compound & symmetry & functional & result \\
\hline
Hf2NbSi2 & P4/mbm & DFT (r2SCAN) & formation energy -0.9 eV/atom \\
CsTl$_{2}$(CO$_{3}$)$_{2}$ & P-1 & DFT (r2SCAN) & unscreened plasma energy of free electrons 1.87 eV; least unscreened plasma energy over polarisations 0.08 eV; lowest plasmon 1.01 eV; interband onset 1.04 eV; width of clear window above plasmon 0.04 eV; sunlight absorbed by an opaque piece 85 % \\
MnPd$_{3}$Ga$_{2}$ & P4/mmm & DFT (r2SCAN) & mean Bader charge (Mn) 0.82 e; mean Bader charge (Pd) -0.66 e; mean Bader charge (Ga) 0.57 e \\
Cs2PbO2 & P-1 & r²SCAN+rVV10 & calculated band gap 2.1 eV \\